First-principles data

## monoclinic Al₃AsSeS₂ [Cm, no. 8]
r2SCAN+rVV10 results
density of electronic states g(E) within roughly 0.2 eV on either side of the Fermi level: 0.381 states/eV per atom

## rhombohedral In₄BN₂As₃ [R3m, no. 160]
r²SCAN results
density of electronic states g(E) within roughly 0.2 eV on either side of the Fermi level: 0.136 states/eV per atom

## rhombohedral BaScB₂O₆ [R-3, no. 148]
SCAN results
density of electronic states g(E) within roughly 0.2 eV on either side of the Fermi level: 0.493 states/eV per atom

## tetragonal La₄Pb₂O [I4/mmm, no. 139], uniaxial strain ∥ [100]: -2.4%
vdW-DF-cx results
density of electronic states g(E) within roughly 0.2 eV on either side of the Fermi level: 1.163 states/eV per atom

## tetragonal La₂Mg₅Si₃ [P4mm, no. 99]
BEEF-vdW results
density of electronic states g(E) within roughly 0.2 eV on either side of the Fermi level: 0.432 states/eV per atom

## TaWCo6 [Pmm2], +2% biaxial strain in the (001) plane
GGA-PBEsol results
density of electronic states g(E) within roughly 0.2 eV on either side of the Fermi level: 0.931 states/eV per atom
spin polarization around the Fermi energy: -4.85 %
largest on-site spin moment: 0.711 μ_B
strain-induced change in total energy: 13.16 meV per atom
⟨σ∥⟩ (tension positive): 9.070 GPa

## BeCdPb2As4 [I-4], -3.6% uniaxial strain along [110]
MS1 results
density of electronic states g(E) within roughly 0.2 eV on either side of the Fermi level: 0.064 states/eV per atom

## CaCuFeGe2 [I-4m2], +2.4% biaxial strain in the (001) plane
MN15-L results
remark: not the ground state
density of electronic states g(E) within roughly 0.2 eV on either side of the Fermi level: 0.442 states/eV per atom
spin polarization around the Fermi energy: -35.90 %
largest on-site spin moment: 3.085 μ_B